First-principles data

We ran r²SCAN on HfCrSi [P4/nmm] and found that its average QTAIM atomic volume of Hf is 14.9 Å^3, its average QTAIM atomic volume of Cr is 12.4 Å^3 and its average QTAIM atomic volume of Si is 20.8 Å^3.